First-principles data

DFT-r2SCAN run on InAl3Sc8Se4 (R-3m) finished: energy of formation = -1.06 eV per atom
DFT-HSE06 run on Cu8Si (I4/mmm), (110) slab, 16.0 Å thin film finished: work function = 4.38 eV
DFT-HSE06 run on NbAlSr2O6 (I4/m), neutral O interstitial, 40 atoms per supercell finished: theoretical widest gap near the Fermi level = 4.568 eV, theoretical gap between filled and empty levels = 4.568 eV
LMBJ run on Al3In3P2Sb4 (P1) finished: theoretical widest gap near the Fermi level = 0.482 eV, theoretical gap between filled and empty levels = 0.482 eV
DFT-r2SCAN run on Hg2CdSeTe2 (Imm2), (100) slab, 11.3 Å thin film finished: ionization potential = 5.27 eV
GAM run on Co2ZrBSi (I4mm), C substituting for B, 1/5 substitution (remark: doubtful: it includes the strain energy of another functional's geometry) finished: substitution energy = 1.82 eV
r²SCAN+D3(BJ) run on MgBaAsH (P4/nmm) finished: hole mass (harmonic mean over directions) = 0.602 m_e
DFT-r2SCAN run on In3AlAs4 (R-3m), Sb substituting for In (site 2 of 2), 1 in 12 finished: lattice constant a = 3.943 Å, lattice constant c = 38.94 Å, mean distance from the doped site to its 6 nearest neighbours = 2.819 Å, change in volume per atom = 0.323 %
DFT-r2SCAN run on Ni4PtMn5Pd4 (Amm2) (remark: not the ground state) finished: theoretical band gap = 0.00 eV
DFT-r2SCAN run on Sc2In3GaN6 (P3m1), Mg substituting for In (site 1 of 3), 1 in 9 finished: lattice constant a = 3.220 Å, lattice constant c = 15.54 Å, mean distance from the doped site to its 6 nearest neighbours = 2.306 Å, change in volume per atom = -0.858 %
DFT-HSE06 run on InIr4Sr2Sb3 (C222), Ge substituting for Sb (4-fold site), 1/9 substitution finished: substitution energy = 0.38 eV
DFT-HSE06 run on ZnNiPtTi (I-4m2), Ta substituting for Ti, 1/8 substitution finished: density of states within about 0.4 eV of the Fermi level = 0.515 states/eV per atom
DFT-PBEsol run on Al3Mo4SiGe4 (Imm2) finished: volume = 14.6 Å³ per atom
SG4 run on AgZrHfMg, (110)-oriented film, ~9 Å thick finished: density of states within about 0.2 eV of the Fermi level = 0.909 states/eV per atom
CAM-B3LYP run on Zn2SnSiN4 (I-4) finished: theoretical widest gap near the Fermi level = 5.875 eV, theoretical gap between filled and empty levels = 5.875 eV
WC run on WYN3 (P21/m), Sr substituting for Y, 1/8 substitution (remark: doubtful: the cells may differ in a second way, such as a distortion that only some of them made, so their differences needn't come from the stated change) finished: theoretical widest gap near the Fermi level = 1.586 eV
MS0 run on Rh2Mg (Fd-3m), Ba substituting for Mg, 1/8 substitution (remark: doubtful: it includes the strain energy of another functional's geometry) finished: substitution energy = 1.44 eV
r²SCAN+rVV10 run on zinc-blende MgSe (F-43m), Ge substituting for Mg, 1 in 27 finished: substitution energy = 3.46 eV
SCAN+rVV10 run on GaBNP, neutral Ga vacancy in a sheet, 32 atoms per supercell (remark: doubtful) finished: work function = 5.55 eV
r²SCAN+D3(BJ) run on MoW2S6 (Cm) finished: mean spacing of the layers = 6.165 Å
r²SCAN+SOC run on Rh5Hf4Sc (P4/mmm), (110) slab, 9.2 Å thin film finished: density of states within about 0.2 eV of the Fermi level = 0.534 states/eV per atom
MACE-MPA-0 (machine-learned potential) run on AgPd2W (P4/mmm) finished: energy of formation = -0.05 eV per atom
DFT-r2SCAN run on MoW6 (I4/mmm), (100) slab, 7.9 Å thin film (remark: doubtful: the cells may differ in a second way, such as a distortion that only some of them made, so their differences needn't come from the stated change) finished: work function = 4.11 eV
HISS run on double perovskite MoLa2LiO6, N substituting for O (site 2 of 3), 1/24 substitution finished: net spin moment of the cell = 3 μB, largest spin moment on one atom = 0.591 μB